First-principles data

When Cu0.75Ni0.25 (alloy, Fm-3m) is measured, the band gap is 0 eV (metallic, no gap). When Cu3Ni (No. 139) is calculated with HSE, the calculated band gap is 0.00 eV.
We ran HSE12s on Ni2Sc2Si (No. 71) ((001) in-plane biaxial strain of -1.5%) and found that its calculated band gap is 0.00 eV.
We ran HSE on Cu2RuV (No. 123) and found that its calculated band gap is 0.00 eV.
When unstrained CuInSe2 (chalcopyrite, I-42d) is measured, the band gap is 1.02 eV. When CuInSe2 (No. 166) (in the YCuSe2 lattice) is calculated with GGA-PBEsol, the calculated band gap is 0.00 eV.
When Hg2SnTl2Te4 (No. 12) is calculated with WC (remark: doubtful: the gap is so narrow that the bands may be crossed or inverted), the calculated band gap is 0.14 eV.
We ran GGA-PBEsol on BaCaSn2O6 (Imm2) and found that its calculated band gap is 1.77 eV.
When SnPdSb2 (No. 65) is calculated with HISS, the calculated band gap is 0.00 eV.
We ran HSE on Rh2RuCuTi8 (No. 139) and found that its calculated band gap is 0.00 eV.
When GaYF6 (No. 225) ((001) in-plane biaxial strain of +1%) is calculated with r²SCAN, the calculated band gap is 7.46 eV.
We ran HSE12s on alpha-AuO2F6 (under 1 GPa) and found that its calculated band gap is 2.68 eV.
We ran HSE on SnZrS2Se2 (No. 12) and found that its calculated band gap is 0.75 eV.
When Cd5S2Se3 (R3m) is calculated with HSE, the calculated band gap is 1.53 eV.
We ran HSE on GaNbZrC (No. 186) and found that its calculated band gap is 0.00 eV.
We ran HSE on Ga2InN3 (No. 156) and found that its calculated band gap is 1.57 eV.
When AlTa7 (No. 65) is calculated with N12, the calculated band gap is 0.00 eV.
When BaAlInSe2Te2 (Ama2) is calculated with HSE, the calculated band gap is 2.55 eV.
We ran HSE on Zn2AgAu3 (No. 123) (remark: doubtful: it relaxed to a cell whose proportions differ from the given one's by over 8%) and found that its calculated band gap is 0.00 eV.
We ran rVV10 on β-titanium tribromide (under 2 GPa) and found that its calculated band gap is 0.00 eV.
When BaSnF6 (R-3m) is calculated with DD-r²SCANH, the calculated band gap is 11.02 eV.
When AlGaAs2 (No. 11) is calculated with HSE, the calculated band gap is 0.85 eV.
When ZrY2MgN4 (No. 121) (in the MgIn2ZrN4 lattice) is calculated with HSE, the calculated band gap is 2.87 eV.
We ran r²SCAN+D4+SOC on MgBiSbF8 (Cm) and found that its calculated band gap is 4.19 eV.
When SrGeP2O8 (No. 12) (-1% [010] uniaxial strain) is calculated with r²SCAN+D3(BJ)-ATM, the calculated band gap is 5.34 eV.
When unstrained MgO (phase not stated) is measured, the band gap is 7.8 eV (bulk value, approximate). We ran HLE16 on h-magnesium oxide ((11-20) in-plane biaxial strain of -0.75%) and found that its calculated band gap is 5.33 eV.